Calculated properties

Task: estimate the r²SCAN result for an In atom (bonded to 6 O; 2.66 Å from the defect) at interstitial H (charge -1; as a hydroxyl; nearest metals In at 2.6 Å, In at 2.7 Å, In at 2.7 Å, In at 3.0 Å and In at 3.1 Å) in a-InGaZnO (In:Ga:Zn = 4:1:1) (remark: not checked against measurements; a learned potential made the glass; it may ionize in a larger cell; metals trap two of the electrons, and in HSE06 such forms are almost never as stable as charge +1; without the cell's charged background, about 0.2 eV higher per unit of positive charge; with the core hole its sign may differ).
Answer: In 1s binding energy shift in the initial-state approximation, relative to the In mean in the pristine film 0.00 eV and initial-state contribution to the In 1s binding energy shift, referenced to the same atom with no defect present -0.14 eV

Task: estimate the r²SCAN result for an In atom (with a share of the trapped electrons; neighbours O at 2.15, 2.16, 2.22 and 2.22 Å; nearest metal In at 2.73 Å; 2.15 Å from the defect) at an O vacancy holding one H (charge -1; as H on metal; the missing O was bonded to 3 In and 1 Ga; nearest metals In at 2.0 Å, Ga at 2.1 Å, In at 2.2 Å, In at 2.2 Å and Zn at 3.3 Å) in a-InGaZnO (In:Ga:Zn = 3:1:2) (remark: not checked against measurements; a learned potential made the glass; it may ionize in a larger cell; metals trap two of the electrons, and in HSE06 such forms are almost never as stable as charge +1; without the cell's charged background, about 0.2 eV higher per unit of positive charge; with the core hole its sign may differ).
Answer: In 1s binding energy shift in the initial-state approximation, relative to the In mean in the pristine film 0.14 eV and initial-state contribution to the In 1s binding energy shift, referenced to the same atom with no defect present -0.11 eV

Q: What does r²SCAN give for an In atom (bonded to 5 O; to 6 O without the defect; 2.20 Å from the defect) at an O vacancy holding one H (charge -1; as H on metal; the missing O was bonded to 2 In, 1 Ga and 1 Zn; nearest metals In at 1.8 Å, In at 2.2 Å, Ga at 2.4 Å, Zn at 2.8 Å and Zn at 3.4 Å) in amorphous In-Ga-Zn oxide (In:Ga:Zn = 2:1:3) (remark: not checked against measurements; a learned potential made the glass; it may ionize in a larger cell; metals trap two of the electrons, and in HSE06 such forms are almost never as stable as charge +1; includes a lasting rearrangement of the glass; without the cell's charged background, about 0.2 eV higher per unit of positive charge; with the core hole its sign may differ)?
A: The In 1s binding energy shift in the initial-state approximation, relative to the In mean in the pristine film is 0.55 eV and the initial-state contribution to the In 1s binding energy shift, referenced to the same atom with no defect present is 0.35 eV.

Q: What does r²SCAN give for an In atom (bonded to 5 O; 3.30 Å from the defect) at an O vacancy (charge 0; the missing O was bonded to 4 In; nearest metals In at 1.8 Å, In at 2.0 Å, In at 2.4 Å, In at 2.6 Å and In at 3.3 Å) in amorphous In-Ga-O with In:Ga = 3:1 (remark: not checked against measurements; a learned potential made the glass; it may ionize in a larger cell; with the core hole its sign may differ)?
A: The In 1s binding energy shift in the initial-state approximation, relative to the In mean in the pristine film is 0.30 eV and the initial-state contribution to the In 1s binding energy shift, referenced to the same atom with no defect present is 0.13 eV.

Task: estimate the r²SCAN result for an In atom (bonded to 5 O; to 6 O without the defect; 2.50 Å from the defect) at an O vacancy (charge 0; the missing O was bonded to 2 In and 1 Ga; nearest metals Ga at 1.4 Å, In at 2.1 Å, In at 2.5 Å, Ga at 2.9 Å and Ga at 3.3 Å) in amorphous In-Ga oxide (In:Ga = 1:2) (remark: not checked against measurements; a learned potential made the glass; with the core hole its sign may differ).
Answer: In 1s binding energy shift in the initial-state approximation, relative to the In mean in the pristine film -0.38 eV and initial-state contribution to the In 1s binding energy shift, referenced to the same atom with no defect present 0.33 eV

Q: What does r²SCAN give for an In atom (bonded to 6 O; 2.69 Å from the defect) at interstitial H (charge +1; as a hydroxyl; nearest metals Zn at 2.5 Å, In at 2.7 Å, In at 2.8 Å, In at 2.8 Å and In at 3.4 Å) in a-InGaZnO (In:Ga:Zn = 10:1:1) (remark: not checked against measurements; a learned potential made the glass; without the cell's charged background, about 0.2 eV higher per unit of positive charge; with the core hole its sign may differ)?
A: The In 1s binding energy shift in the initial-state approximation, relative to the In mean in the pristine film is -0.10 eV and the initial-state contribution to the In 1s binding energy shift, referenced to the same atom with no defect present is 0.15 eV.

Task: estimate the r²SCAN result for an In atom (bonded to 6 O; 3.90 Å from the defect) at an O vacancy (charge 0; the missing O was bonded to 1 In and 2 Ga; nearest metals Ga at 1.5 Å, Ga at 1.6 Å, In at 2.3 Å, Zn at 2.9 Å and Zn at 2.9 Å) in amorphous In-Ga-Zn oxide (In:Ga:Zn = 1:2:1) (remark: not checked against measurements; a learned potential made the glass; with the core hole its sign may differ).
Answer: In 1s binding energy shift in the initial-state approximation, relative to the In mean in the pristine film 0.66 eV and initial-state contribution to the In 1s binding energy shift, referenced to the same atom with no defect present -0.04 eV

Task: estimate the r²SCAN result for an In atom (with a share of the trapped electrons; neighbours O at 2.11, 2.12 and 2.15 Å; nearest metal In at 2.75 Å; 1.8 Å from the defect) at an O vacancy (charge 0; the missing O was bonded to 4 In; nearest metals In at 1.8 Å, In at 2.1 Å, In at 2.3 Å, In at 2.7 Å and Ga at 3.7 Å) in amorphous In-Ga-O with In:Ga = 2:1 (remark: not checked against measurements; a learned potential made the glass; with the core hole its sign may differ).
Answer: In 1s binding energy shift in the initial-state approximation, relative to the In mean in the pristine film 0.62 eV and initial-state contribution to the In 1s binding energy shift, referenced to the same atom with no defect present -0.17 eV

Q: What does r²SCAN give for an In atom (bonded to 5 O; 3.55 Å from the defect) at an O vacancy holding one H (charge +1; as H on metal; the missing O was bonded to 4 In; nearest metals In at 2.1 Å, In at 2.1 Å, In at 2.4 Å, In at 2.5 Å and In at 3.5 Å) in glassy In2O3 (remark: not checked against measurements; a learned potential made the glass; without the cell's charged background, about 0.2 eV higher per unit of positive charge; with the core hole its sign may differ)?
A: The In 1s binding energy shift in the initial-state approximation, relative to the In mean in the pristine film is -0.06 eV and the initial-state contribution to the In 1s binding energy shift, referenced to the same atom with no defect present is 0.00 eV.

Q: What does r²SCAN give for an In atom (bonded to 4 O; 3.86 Å from the defect) at interstitial H (charge -1; as a hydroxyl; nearest metals Zn at 2.6 Å, Ga at 2.7 Å, In at 2.7 Å, In at 2.7 Å and Zn at 3.1 Å) in a-InGaZnO (In:Ga:Zn = 2:1:1) (remark: not checked against measurements; a learned potential made the glass; it may ionize in a larger cell; metals trap two of the electrons, and in HSE06 such forms are almost never as stable as charge +1; without the cell's charged background, about 0.2 eV higher per unit of positive charge; with the core hole its sign may differ)?
A: The In 1s binding energy shift in the initial-state approximation, relative to the In mean in the pristine film is 0.22 eV and the initial-state contribution to the In 1s binding energy shift, referenced to the same atom with no defect present is 0.04 eV.

Q: What does r²SCAN give for an In atom (with a share of the trapped electrons; neighbours O at 2.06, 2.13, 2.16 and 2.21 Å; nearest metal In at 3.02 Å; 2.19 Å from the defect) at an O vacancy (charge 0; the missing O was bonded to 3 In; nearest metals In at 1.8 Å, In at 1.9 Å, In at 2.2 Å, Zn at 3.4 Å and Zn at 3.5 Å) in amorphous In-Zn-O with In:Zn = 5:1 (remark: not checked against measurements; a learned potential made the glass; it may ionize in a larger cell; includes a lasting rearrangement of the glass; with the core hole its sign may differ)?
A: The In 1s binding energy shift in the initial-state approximation, relative to the In mean in the pristine film is 0.77 eV and the initial-state contribution to the In 1s binding energy shift, referenced to the same atom with no defect present is 0.55 eV.

Task: estimate the r²SCAN result for an In atom (bonded to 5 O; to 6 O without the defect; 3.79 Å from the defect) at an O vacancy holding one H (charge -1; as H on metal; the missing O was bonded to 4 In; nearest metals In at 1.9 Å, In at 2.1 Å, In at 2.4 Å, In at 2.9 Å and Ga at 3.5 Å) in a-InGaZnO (In:Ga:Zn = 3:2:1) (remark: not checked against measurements; a learned potential made the glass; it may ionize in a larger cell; metals trap two of the electrons, and in HSE06 such forms are almost never as stable as charge +1; without the cell's charged background, about 0.2 eV higher per unit of positive charge; with the core hole its sign may differ).
Answer: In 1s binding energy shift in the initial-state approximation, relative to the In mean in the pristine film -0.15 eV and initial-state contribution to the In 1s binding energy shift, referenced to the same atom with no defect present 0.05 eV

Q: What does r²SCAN give for an In atom (bonded to 6 O; 2.78 Å from the defect) at interstitial H (charge +1; as a hydroxyl; nearest metals Ga at 2.5 Å, In at 2.6 Å, In at 2.6 Å, In at 2.8 Å and Zn at 3.2 Å) in amorphous In-Ga-Zn oxide (In:Ga:Zn = 2:3:1) (remark: not checked against measurements; a learned potential made the glass; includes a lasting rearrangement of the glass; without the cell's charged background, about 0.2 eV higher per unit of positive charge; with the core hole its sign may differ)?
A: The In 1s binding energy shift in the initial-state approximation, relative to the In mean in the pristine film is 0.00 eV and the initial-state contribution to the In 1s binding energy shift, referenced to the same atom with no defect present is 0.17 eV.

Q: What does r²SCAN give for an In atom (bonded to 6 O; 3.48 Å from the defect) at an O vacancy (charge +2; the missing O was bonded to 2 In and 2 Zn; nearest metals Zn at 2.4 Å, In at 2.6 Å, Zn at 2.6 Å, In at 2.7 Å and In at 3.3 Å) in a-InGaZnO (In:Ga:Zn = 5:1:3) (remark: not checked against measurements; a learned potential made the glass; includes a lasting rearrangement of the glass; without the cell's charged background, about 0.2 eV higher per unit of positive charge; with the core hole its sign may differ)?
A: The In 1s binding energy shift in the initial-state approximation, relative to the In mean in the pristine film is -0.27 eV and the initial-state contribution to the In 1s binding energy shift, referenced to the same atom with no defect present is -0.03 eV.

Q: What does r²SCAN give for an In atom (bonded to 5 O; to 6 O without the defect; 2.27 Å from the defect) at an O vacancy (charge +2; the missing O was bonded to 2 In and 1 Ga; nearest metals Ga at 2.1 Å, In at 2.2 Å, In at 2.3 Å, In at 3.1 Å and Zn at 3.4 Å) in amorphous In-Ga-Zn oxide (In:Ga:Zn = 3:1:1) (remark: not checked against measurements; a learned potential made the glass; without the cell's charged background, about 0.2 eV higher per unit of positive charge; with the core hole its sign may differ)?
A: The In 1s binding energy shift in the initial-state approximation, relative to the In mean in the pristine film is -0.14 eV and the initial-state contribution to the In 1s binding energy shift, referenced to the same atom with no defect present is 0.19 eV.

Task: estimate the r²SCAN result for an In atom (bonded to 6 O; to 5 O without the defect; 3.92 Å from the defect) at interstitial H (charge -1; as H on metal; nearest metals Zn at 1.6 Å, Zn at 1.7 Å, Zn at 2.4 Å, Zn at 2.5 Å and In at 3.1 Å) in amorphous In-Zn-O with In:Zn = 1:5 (remark: not checked against measurements; a learned potential made the glass; usually not the lowest form at this charge; without the cell's charged background, about 0.2 eV higher per unit of positive charge; with the core hole its sign may differ).
Answer: In 1s binding energy shift in the initial-state approximation, relative to the In mean in the pristine film 0.12 eV and initial-state contribution to the In 1s binding energy shift, referenced to the same atom with no defect present -0.01 eV